- cluster of 5 Nb atoms on the bare GaAs(110) surface, lowest-energy geometry found, no chemical reaction with the support: rev-vdW-DF2 (remark: the same calculation in r2SCAN+rVV10 missed its lab check; an atom lies within the surface; a much lower form counts as reacted only by a slightly stretched bond; a larger cell may hold a lower, longer shape; rests on an intact structure that is metastable against reacting with the surface) single-atom removal energy, referenced to an isolated adatom on the surface 2.02 eV